{"compound": "LiSr2CuAs2", "space_group": "Pmmn, orthorhombic", "method": "r2SCAN+rVV10", "m*_DOS,e [m_0]": 0.70, "minimum directional electron effective mass [m_0]": 0.17, "maximum directional electron effective mass [m_0]": 1.945, "energy of the next band above the CBM at the same k-point, relative to the CBM [eV]": 0.27, "hole DOS mass [m_0]": 0.359, "m_h* along the lightest direction [m_0]": 0.151}
{"compound": "InAlS3", "space_group": "Cmc2_1, orthorhombic", "method": "r2SCAN+rVV10", "m*_DOS,e [m_0]": 0.38, "minimum directional electron effective mass [m_0]": 0.34, "maximum directional electron effective mass [m_0]": 0.47, "energy of the next band above the CBM at the same k-point, relative to the CBM [eV]": 0.91, "hole DOS mass [m_0]": 4.90, "m_h* along the lightest direction [m_0]": 0.85}
{"compound": "Y4SnGe3O14", "space_group": "R-3m, rhombohedral", "method": "DFT (r2SCAN)", "m*_DOS,e [m_0]": 0.35, "minimum directional electron effective mass [m_0]": 0.35, "maximum directional electron effective mass [m_0]": 0.38, "energy of the next band above the CBM at the same k-point, relative to the CBM [eV]": 1.37, "hole DOS mass [m_0]": 6.93, "m_h* along the lightest direction [m_0]": 1.34}
{"compound": "LuI2Br", "space_group": "C2/m, monoclinic", "method": "r2SCAN+rVV10", "m*_DOS,e [m_0]": 2.17, "minimum directional electron effective mass [m_0]": 0.76, "maximum directional electron effective mass [m_0]": 1.69, "energy of the next band above the CBM at the same k-point, relative to the CBM [eV]": 0.43, "hole DOS mass [m_0]": 1.10, "m_h* along the lightest direction [m_0]": 0.56}